First-principles data

unsupported 5-cation-layer HfO$_2$ (101) slab cleaved from the tetragonal P42/nmc phase, indexed on a 3.6 × 3.6 × 5.2 Å cell, with 1 H2O taken up on each face per 45 Å² cell by PBEsol on r²SCAN+rVV10 geometries (remark: the same calculation in r2SCAN+rVV10 missed its lab check; the bare film is only metastable) → energy change from the bare film (per H2O taken up, negative if favorable) -1.725 eV
a free-standing (110) film of 8 cation layers cut from tetragonal (P42/nmc) ZrO2, indexed on a 3.6 × 3.6 × 5.2 Å cell, with 2 H2O taken up on each face per 26 Å² cell by LDA on r²SCAN+rVV10 geometries (remark: the same calculation in r2SCAN+rVV10 missed its lab check; the bare film is only metastable) → energy change from the bare film (per H2O taken up, negative if favorable) -2.236 eV